First-principles data

* Sc2AsTe (P63/mmc), neutral Sc vacancy, 32-atom cell: r²SCAN mean outward shift of the defect site's first shell of neighbours -0.005 Å, largest shift of a host atom 0.073 Å
* monoclinic Hg3ZnSe2Te2 (Pm), neutral Hg vacancy defect (site 1 of 3), simulation box of 32 atoms: r²SCAN mean outward shift of the defect site's first shell of neighbours -0.303 Å, largest shift of a host atom 0.593 Å